Simulation summary

RPBE gives neutral V(C) (site 2 of 6) in HfSiC2 (P3m1) (36-atom supercell) (remark: doubtful: the moment doesn't fit the electron count, so bands are partly filled on this k-mesh) a calculated max. energy gap near E_F of 0.422 eV and a calculated highest occupied to lowest unoccupied eigenvalue gap of 0.000 eV.